Calculated properties

Task: estimate the MACE-MPA-0+D3(BJ) (machine-learned potential) result for tetragonal Ba6SnSiO10 (I-42m) (remark: doubtful: the cell and its end members may not have kept one structure).
Answer: enthalpy of mixing ΔH_mix from the I4/mcm end members Ba3SiO5 and Ba3SnO5 16.18 meV per atom